* titanium gallium boride (Ti₃GaB) in Cmcm: PBEsol bulk modulus 136 GPa